| compound | symmetry | system | method | remark | E_surf [J/m²] |
|---|---|---|---|---|---|
| KAlTi2O6 (1 0 0) | C2/c | 8.4 Å slab | MACE-MPA-0 (machine-learned potential) | - | 1.1 |
| UPd2Ge2 (1 0 0) | I4/mmm | 8.2 Å slab | MACE-MPA-0 (machine-learned potential) | not the ground state | 1.3 |
| MgSc2N (10-10) | P6_3/mmc | 5.5 Å slab | r²SCAN | - | 1.4 |
| Ta2Si (ditantalum silicide) | I4/mcm | (1 0 0) surface plane, 9.2 Å slab | PBEsol | - | 3.4 |
| scheelite-type caesium pertechnetate (0 0 1) | - | 13.9 Å slab | PBEsol | - | 0.1 |
| Sr2V2O7 | C2/m | (110) surface, 5.9 Å film | HSE06 | - | 0.5 |
| AuIn8 (1 1 0) | I4/mmm | 13.9 Å slab | HISS | doubtful: it includes the strain energy of another functional's geometry | 0.3 |
| K2Na2HgAs2 (11-20) | R-3m | 5.3 Å slab | r²SCAN | - | 0.3 |
| InAlBP3 | P3m1 | (11-20) surface, 9.3 Å film | r²SCAN | - | 0.4 |
| AlZrTaO6 (1 0 0) | P4_2nm | 9.3 Å slab | r²SCAN+D3(BJ)-ATM | - | 1.5 |
| KYO2 (11-20) | P6_3/mmc | 6.9 Å slab | r²SCAN+D3(BJ) | - | 1.3 |
| SrZn2GeSi (1 0 0) | I4mm | 6.5 Å slab | PET-OMAD-S (machine-learned potential) | - | 0.9 |